DFT results

ωB97M-V//PBE0-D3(BJ) gives the gas-phase reaction Co(acac)3 + HF → CoF(acac)2 + Hacac (acac: acetylacetonato) (remark: not checked against measurements; the products need a change of spin; the barrier from the reactants' complex may be much higher) a H_TS − ΣH(separated reactants) at 298 K, one step of 105.2 kJ/mol, a G_TS − ΣG(separated reactants) at 298 K and 1 bar, one step of 140 kJ/mol, a G_TS − ΣG(separated reactants) at 500 K and 1 bar, one step of 165 kJ/mol and a G_TS − ΣG(separated reactants) at 700 K and 1 bar, one step of 190 kJ/mol.

HSE06 ΔSCF on r2SCAN geometries predicts that S on O's site next to a vacancy of O in α-quartz SiO2 [P3221] (charge 0, atom: S with 2 Si at 2.09 to 2.10 Å, part of the defect) (remark: such values missed their lab check, which had only other elements) has a S 2p core-level shift with respect to S_O in the 0 charge state of -0.14 eV.

r2SCAN meta-GGA predicts that a Zn atom (neighbours O at 2.03, 2.06, 2.09, 2.10 and 2.18 Å; nearest metal Zn at 2.82 Å) in amorphous InGaZnO4 cooled from the melt at 3 K/ps (defect-free, melt-quenched sample 8) (remark: not checked against measurements; a learned potential made the glass) has a Zn 1s binding energy shift without final-state effects, relative to the Zn average in the defect-free film of -0.22 eV.

LAK + a Boltzmann-Landauer line model gives a polycrystalline fluorite CoSi2 interconnect line with a 1 nm nonconducting liner (trench twice as deep as wide, 295 K, diffuse walls, grain length three times the conductor's width) (remark: not checked against measurements; some of the line model's inputs missed their lab checks; the grain boundaries' resistance may not be converged; a grain boundary is taken without spin, though a magnetic state lies lower; the grain boundaries' resistance may depend on the cell) a per-length wire resistance in a 12 nm wide trench of 1080 Ω/μm.

transition-state theory on r2SCAN+rVV10 predicts that tricarbonyl(trimethylenemethane)ruthenium adsorbed on a full inhibitor layer of bis(dimethylamino)dimethylsilane (bound by SiMe2(NMe2)2 + H* → SiC4H12N* + C2H7N; 1.4 per nm²) on Cu2O(100) with 5.6 bridging OH per nm² (a model of copper's native oxide) (1.43 nm² cell) (remark: not checked against measurements; with estimated vibrations) has an Arrhenius activation energy for molecular desorption (250 °C) of 0.60 eV, a log10 of the prefactor of molecular desorption in s⁻¹ at 250 °C of 17.6, a decadic logarithm of the molecular desorption rate constant in s⁻¹ at 150 °C of 10.4, a decadic logarithm of the molecular desorption rate constant in s⁻¹ at 250 °C of 11.8 and a decadic logarithm of the molecular desorption rate constant in s⁻¹ at 350 °C of 12.7.

ωB97M-V//ωB97X-D3(BJ) gives the gas-phase dissociative electron attachment e⁻ + InMeI → InMe⁻ + I (remark: not checked against measurements) a thermochemical reaction threshold ΔE(0 K) of 1.48 eV.

transition-state theory on optB88-vdW//r2SCAN+rVV10 gives (dimethylamino)dimethyl(3,3,3-trifluoropropyl)silane adsorbed on bare ruthenium(0001) (1.01 nm² supercell, gas pressure 10 Pa) (remark: not checked against measurements) a log10 θ_eq of the intact molecule at 250 °C, neglecting reactions of -2.9.

r2SCAN+rVV10 gives the band of the rock of SiH3 bonded to Ge (2 modes per cell) at the reacting site after the step Si2H6(g) → SiH3* + SiH3* (at neighbouring atoms of two dimers in one row (bare Si and bare Ge)) on Si(001)-(2×1):H surface (termination intact outside the sites involved) (lateral cell size 2.4 nm²) (remark: not checked against measurements; this method's intensities are noisy on Si and Ge, and weak ones by twofold or more; the product may have lower forms) an infrared intensity I_⊥ (per cell, field perpendicular to the surface plane) of 0.2 km/mol.

rev-vdW-DF2 gives the reaction MoO2F2(g) + CH3OH(g) → Mo(s) + CO2(g) + H2O(g) + 2 HF(g) (remark: this method missed its lab check, putting depositions too far uphill) an electronic contribution to the reaction energy of 1.24 eV, a Gibbs free energy of reaction at 200 °C and 1 bar partial pressure of each gas of 0.02 eV, a Gibbs free energy of reaction at 300 °C and 1 bar partial pressure of each gas of -0.22 eV and a Gibbs free energy of reaction at 400 °C and 1 bar partial pressure of each gas of -0.46 eV.

ωB97M-V//PBE0-D3(BJ) gives the gas-phase reaction [BMe2(OtBu)]2 → 2 BMe2(OtBu) (remark: not checked against measurements) a ΔH_diss at 298 K of 27.1 kJ/mol, a Gibbs free energy of reaction at 298 K and 1 bar of -51 kJ/mol, a Gibbs free energy of reaction at 500 K and 1 bar of -102 kJ/mol and a Gibbs free energy of reaction at 700 K and 1 bar of -151 kJ/mol.

r2SCAN meta-GGA predicts that V_Si on the Si/Zr-terminated (001) surface of CrB-type ZrSi (non-reconstructed surface) (remark: this method missed its lab check on pure metals' adatoms; may depend on the cell's size; uses lower magnetic states in which it wasn't relaxed; this ideal face wouldn't be stable in equilibrium) has a diffusion barrier E_m along [100] of 1.17 eV, an activation energy Q for [100] diffusion, formation plus migration, at exact stoichiometry and 300 °C of 2.88 eV, a migration energy E_m for motion across [100] of 2.91 eV and an E_a of diffusion ⊥ [100], formation energy included, stoichiometric crystal at 300 °C of 4.62 eV.

B2GP-PLYP-D3(BJ)//ωB97X-D3(BJ) predicts that the gas-phase dissociative ionization e⁻ + GaBr3(OMe2) → GaBr2(OMe2)⁺ + Br + 2 e⁻ (remark: not checked against measurements) has a thermochemical reaction threshold ΔE(0 K) of 10.18 eV.

ωB97X-D3(BJ) predicts that gaseous Sb(NH2)2 (name: diamidoantimony) has a zero-point vibrational energy of 1.373 eV, a lowest harmonic vibrational frequency of 141 cm^-1 and a highest vibrational frequency in the harmonic approximation of 3658 cm^-1.

rev-vdW-DF2 with HSE06 band edges predicts that a silicon-for-dysprosium substitution in bixbyite dysprosium(III) oxide (on the 24d site with 6 O neighbours at a mean 2.28 Å, with the pure elements as reservoirs) (remark: the guest's 4f shell is frozen; not checked against measurements) has a formation energy ΔE_f with the Fermi level at the center of the bandgap of 2.94 eV and an equilibrium charge state for a mid-gap Fermi level of 1 e.

PBE0-D3(BJ)//ωB97X-D3(BJ) gives dissociative electron ionisation of an isolated SiF molecule (products: Si, F⁺, 2 e⁻) (remark: not checked against measurements) a thermochemical reaction threshold ΔE(0 K) of 23.37 eV.

HSE06-D3//r2SCAN+rVV10 gives Zr(NEtMe)4 adsorbed on hydroxylated hexagonal La2O3(0001), with 10.0 OH per nm² (coverage 0.83 × 10¹⁴ cm⁻², molecular state) (remark: not checked against measurements; one of several forms of this termination; the surface is metastable, as it has a lower form; a bond of the surface opens) an adsorption energy (negative if bound) of -2.19 eV.